Compound, Symmetry, Case, Method, Mean outward shift of the defect site's first shell of neighbours [Å], Largest shift of a host atom [Å]
In3P2As, "P6_3mc, hexagonal", "neutral P-on-As antisite, 36-atom cell", r²SCAN, -0.061, 0.066
ordered InP0.5As0.5, "P3m1, trigonal", "neutral vacancy on the As sublattice (site 3 of 4), 48-atom cell", r²SCAN, -0.257, 0.403